Simulation summary

## dried amorphous SiO2, with strained, exposed Si and 1.4 free OH per nm², reaction O-H* + PH3 → O-PH2* + H2, 1.45 nm² cell, gas at 10 Pa
transition-state theory on ωB97M-V//r2SCAN+rVV10 results
remark: r2SCAN+rVV10 missed its lab check on sticking probabilities; one patch of a glass that a learned potential made; other bonds change too; the slab has a lower form; with estimated vibrations
log10 of the net rate per site in s⁻¹ at 150 °C, ignoring competing reactions: -33.0
log10 of the net rate per site in s⁻¹ at 250 °C, ignoring competing reactions: -26.7
log10 of the net rate per site in s⁻¹ at 350 °C, ignoring competing reactions: -22.4
log10 of the net rate per site in s⁻¹ at 450 °C, ignoring competing reactions: -19.2

## bare (110) face of tungsten, reaction MoF6 → MoF5* + F* at a full inhibitor layer of trimethoxy(propyl)silane (bound by Si(nPr)(OMe)3 → SiC5H13O2* + CH2O* + ½ H2; 2.0 per nm²), less one molecule per cell,, 1.48 nm² surface unit cell, gas-phase pressure of 10 Pa
transition-state theory on r2SCAN+rVV10 results
remark: not checked against measurements; from a constrained structure, not a true saddle; other bonds change too; the reference layer relaxed to a lower form; with estimated vibrations
log10 of the net rate per site in s⁻¹ at 250 °C, ignoring competing reactions: 4.2
log10 of the net rate per site in s⁻¹ at 400 °C, ignoring competing reactions: 4.1
log10 of the net rate per site in s⁻¹ at 550 °C, ignoring competing reactions: 4.0

## amorphous Si3N4 with 4.3 NH2 and 4.3 NH per nm², reaction [C11H19O2]* + Ru(EtCp)2 → EtCp* + [C11H19O2]Ru(EtCp) (Ru(EtCp)2 = bis(ethylcyclopentadienyl)ruthenium) at a full inhibitor layer of 2,2,6,6-tetramethyl-3,5-heptanedione (enol) (bound by Hthd + NH2* → C11H19O2* + NH3; 1.7 per nm²), 1.16 nm² cell, gas at 10 Pa
transition-state theory on HSE06-D3(BJ)//r2SCAN+rVV10 results
remark: not checked against measurements; from a constrained structure, not a true saddle; its edge-sharing tetrahedra may be unusually reactive; one patch of a glass that a learned potential made; the final products' energy is unknown; the slab has a lower form; with estimated vibrations
log10 of the net rate per site in s⁻¹ at 150 °C, ignoring competing reactions: -122.4
log10 of the net rate per site in s⁻¹ at 250 °C, ignoring competing reactions: -99.3
log10 of the net rate per site in s⁻¹ at 350 °C, ignoring competing reactions: -83.6

## bare (0001) face of ruthenium, reaction HfCp2Cl2 → C10H9Cl2Hf* + H* (by C-H scission; HfCp2Cl2 = dichlorobis(cyclopentadienyl)hafnium) at a full inhibitor layer of bis(dimethylamino)dimethylsilane (bound by SiMe2(NMe2)2 → SiC6H17N2* + ½ H2; 1.9 per nm²), 1.57 nm² surface unit cell, gas-phase pressure of 10 Pa
transition-state theory on rev-vdW-DF2//r2SCAN+rVV10 results
remark: not checked against measurements; an unconfirmed saddle; assumes that the H is carried off; the inhibitors move aside, over an unknown barrier; with estimated vibrations
log10 of the net rate per site in s⁻¹ at 150 °C, ignoring competing reactions: -13.3
log10 of the net rate per site in s⁻¹ at 250 °C, ignoring competing reactions: -11.1
log10 of the net rate per site in s⁻¹ at 350 °C, ignoring competing reactions: -9.5

## a-Al2O3 with a surface OH coverage of 7.2 per nm², reaction [C6H6N]* + MoOF4 → F* + [C6H6N]MoOF3 at a full inhibitor layer of aniline (bound by aniline + OH* → C6H6N* + H2O; 4.5 per nm²), 1.11 nm² surface unit cell, gas-phase pressure of 10 Pa
transition-state theory on r2SCAN+rVV10 results
remark: not checked against measurements; from a constrained structure, not a true saddle; in the adsorbed product the ligand only bridges to the surface; one patch of a glass that a learned potential made; the slab has a lower form; the top may be a constrained point on the way into the layer; with estimated vibrations
log10 of the net rate per site in s⁻¹ at 250 °C, ignoring competing reactions: -4.1
log10 of the net rate per site in s⁻¹ at 400 °C, ignoring competing reactions: -3.2
log10 of the net rate per site in s⁻¹ at 550 °C, ignoring competing reactions: -2.5